DFT results

| formula | space group | case | method | remark | result |
|---|---|---|---|---|---|
| PdAuAg$_6$ | P4/mmm | -1% axial strain in the [001] direction | SevenNet-0 (machine-learned potential) | - | energy relative to the unstrained structure 0.170 meV atom⁻¹; uniaxial stress (+ tensile, − compressive) -0.307 GPa |
| PdRuCo$_8$ | P2/m | -3% (010) biaxial strain, out-of-plane dimension fixed | PBEsol | doubtful | energy relative to the unstrained structure 35.70 meV atom⁻¹ |
| Y3LuO6 | R3 | +1.2% biaxial strain in the (0001) plane | SevenNet-0 (machine-learned potential) | - | energy relative to the unstrained structure 3.625 meV atom⁻¹; mean in-plane stress (negative in compression) 3.323 GPa |
| Cd$_2$SSe | P$\bar{4}$m2 | under biaxial strain of +1.5% in the (110) plane | PBE | - | energy relative to the unstrained structure 1.468 meV atom⁻¹; mean in-plane stress (negative in compression) 0.641 GPa |
| Ti$_8$C$_5$ | R$\bar{3}$m | +3% (0001) biaxial strain, out-of-plane dimension fixed | PET-MAD-S 1.6 (machine-learned potential) | - | energy relative to the unstrained structure 28.31 meV atom⁻¹; mean in-plane stress (negative in compression) 11.89 GPa |
| zinc-blende CdS | F$\bar{4}$3m | under biaxial strain of +0.75% in the (111) plane | PBE | - | energy relative to the unstrained structure 0.857 meV atom⁻¹; mean in-plane stress (negative in compression) 0.698 GPa |
| Sc$_4$In$_3$YN$_8$ | Pm | under biaxial strain of +1.6% in the (001) plane | PET-MAD-S 1.6 (machine-learned potential) | - | energy relative to the unstrained structure 8.024 meV atom⁻¹; mean in-plane stress (negative in compression) 6.421 GPa |
| 2H-WSe2 | P63/mmc | +2% biaxial strain in the (0001) plane | LDA | - | energy relative to the unstrained structure 11.44 meV atom⁻¹; mean in-plane stress (negative in compression) 4.565 GPa |
| Fe$_3$Co$_2$Mn | P$\bar{3}$m1 | +2% (10$\bar{1}$0) biaxial strain, out-of-plane dimension fixed | PET-OMat-S (machine-learned potential) | - | energy relative to the unstrained structure 11.74 meV atom⁻¹; mean in-plane stress (negative in compression) 7.988 GPa |
| Sc5In3N8 | Pmm2 | +0.8% uniaxial strain along [010] | PET-OMat-S (machine-learned potential) | - | energy relative to the unstrained structure 0.526 meV atom⁻¹; uniaxial stress (+ tensile, − compressive) 1.736 GPa |
| collapsed tetragonal CaFe2As2 | I4/mmm | -1.6% biaxial strain in the (110) plane | PET-OMat-S (machine-learned potential) | - | energy relative to the unstrained structure 4.436 meV atom⁻¹; mean in-plane stress (negative in compression) -2.801 GPa |
| LaI$_2$ | - | two-dimensional (2D) nanosheet, in-plane ε$_{xx}$ = ε$_{yy}$ = +0.8% | MACE-MPA-0 (machine-learned potential) | - | energy relative to the unstrained structure 1.229 meV atom⁻¹; average in-plane stress (tensile positive) 0.466 N/m |
| SiGe | P3m1 | under biaxial strain of -0.75% in the (0001) plane | PET-OMAD-S (machine-learned potential) | - | energy relative to the unstrained structure 1.311 meV atom⁻¹; mean in-plane stress (negative in compression) -1.330 GPa |
| GeSi4 | C2/m | +3% uniaxial strain along [010], other dimensions held | Tersoff (force field) | - | energy relative to the unstrained structure 9.850 meV atom⁻¹; uniaxial stress (+ tensile, − compressive) 5.035 GPa |
| Ti6AlInC2 | Pmma | +1.5% biaxial strain in the (100) plane | PET-OMat-S (machine-learned potential) | - | energy relative to the unstrained structure 5.846 meV atom⁻¹; mean in-plane stress (negative in compression) 4.118 GPa |
| t-HfO$_2$ | - | +0.8% axial strain in the [100] direction | MACE-MPA-0 (machine-learned potential) | - | energy relative to the unstrained structure 0.407 meV atom⁻¹; uniaxial stress (+ tensile, − compressive) 1.422 GPa |